* Zr2Co (I4/mcm): r²SCAN+rVV10 density of states within about 0.4 eV of the Fermi level 1.021 states/eV per atom
* BaRh2In9 (P6/mmm), Hg substituting for In (10-fold site), 1 in 18: MS-B86bl density of states within about 0.4 eV of the Fermi level 0.262 states/eV per atom
* HfNb2P (Cmcm), titanium at the hafnium position, 1 in 6: GGA-PBEsol density of states within about 0.4 eV of the Fermi level 0.542 states/eV per atom
* HfTiO (P2/m): HSE06 hybrid DFT density of states within about 0.4 eV of the Fermi level 0.235 states/eV per atom
* UAgCu4 (F-43m), hafnium at the uranium position, 1 in 4: GGA-PBEsol (remark: not the ground state) density of states within about 0.4 eV of the Fermi level 1.180 states/eV per atom, spin polarisation near the Fermi level 64.90 %, net spin moment of the cell 4.283 μB, largest spin moment on one atom 1.492 μB
* Mg14CuBi (P-6m2), aluminum at the magnesium position (next to 12 Mg), 7.14% Al: r2SCAN meta-GGA density of states within about 0.4 eV of the Fermi level 0.368 states/eV per atom
* Zr5Ru6Al (Immm), neutral Ru-on-Zr antisite (site 3 of 3), 24-atom cell: r2SCAN meta-GGA density of states within about 0.4 eV of the Fermi level 0.455 states/eV per atom
* NbMo4SSe9, atomically thin sheet: r2SCAN meta-GGA density of states within about 0.4 eV of the Fermi level 0.382 states/eV per atom